Crystal, Space group, System, Method, Remark, Gallium-69 contact hyperfine constant [MHz], Anisotropic part (A∥ − a_iso)/2 of the ⁶⁹Ga hyperfine interaction [MHz]
gallium nitride, -, "lithium substituting for gallium (Li_Ga), charge +1, spin 3/2, about Cs symmetry, nucleus: Ga with 4 N at 1.93 to 1.95 Å, 1.95 Å from the atom with the most spin, mean of 2 alike", HSE, "a lower, rearranged state exists; the ground state is unsure; the isotropic part lacks core polarization", -39.7, 1.19
β-gallium oxide, C2/m, "vacancy-germanium pair (V_Ga–Ge_Ga), charge -1, spin 1/2, on the Ga site with 4 O at a mean 1.84 Å and the Ga site with 4 O at a mean 1.84 Å, about Cs symmetry, nucleus: Ga with 4 O at 1.84 Å, 4.23 Å from the atom with the most spin", DD-PBE0 on HSE06 geometries, this charge is never the stable one; the isotropic part lacks core polarization, 6.92, 3.17